At the a mean-field microkinetic model on rev-vdW-DF2 (worse than guessing on published processes) level, thermal atomic layer deposition of CoSi2 from Co(CO)3(NO), followed by Si2Cl6 and then H2, on the Si-terminated CoSi2(111) surface (doses: 10 Pa for 2 s then 100 Pa for 10 s then 100 Pa for 10 s, with 5 s purges) (remark: this model missed its lab check; the model has no sink for the precursor's carbon, so any that stays limits growth; no growth of CoSi2, with solid SiO2 favoured; that may be false, as this functional puts deposition too far uphill) shows a net Co loading per cycle at T = 100 °C of 0.00 atoms/nm², a net Si loading per cycle at T = 100 °C of 0.00 atoms/nm², a net Co loading per cycle at T = 200 °C of 0.00 atoms/nm² and a net Si loading per cycle at T = 200 °C of 0.00 atoms/nm².